Q: What does SOGGA give for a nitrogen-for-selenium substitution in hexagonal Sb₃SeZr₅ (P6₃/mcm) (1 in every 4 substituted)?
A: The substitution energy is -0.93 eV.

Q: What does DFT-r2SCAN give for a boron-for-carbon substitution (site 3 of 3) in triclinic C₃Cu₂S₃ (P1̄) (1 in every 12 substituted)?
A: The substitution energy is -0.22 eV.

Q: What does PET-OMAD-S (machine-learned potential) give for a zirconium-for-tantalum substitution (site 1 of 2) in monoclinic AsNbPTa (Pc) (1 in every 8 substituted)?
A: The substitution energy is -0.82 eV.

Q: What does MS2 give for a sulfur-for-arsenic substitution (next to 3 Al and 1 In) in triclinic Al₄As₃In₂Sb₃ (P1) (1 in every 6 substituted) (remark: doubtful: it includes the strain energy of another functional's geometry)?
A: The substitution energy is 0.45 eV.

Task: estimate the r2SCAN+D3(BJ)+SOC result for a bromine-for-tellurium substitution (site 3 of 3) in triclinic Mo₄S₂Se₃Te₃ (P1) (1 in every 6 substituted) (remark: doubtful: it includes the strain energy of another functional's geometry).
Answer: substitution energy 0.38 eV

Q: What does OFR2 give for a tantalum-for-hafnium substitution (15-fold site) in monoclinic AlHf₅Sn₂ (C2/c) (1 in every 20 substituted) (remark: doubtful: it includes the strain energy of another functional's geometry)?
A: The substitution energy is 0.56 eV.

Q: What does DFT (LDA) give for a hafnium-for-titanium substitution in L21 AlCu₂Ti (1 in every 8 substituted)?
A: The substitution energy is 0.01 eV.

Task: estimate the DFT-PBEsol result for a gold-for-rhodium substitution in L12 Rh₃Ti (1 in every 24 substituted).
Answer: substitution energy 0.20 eV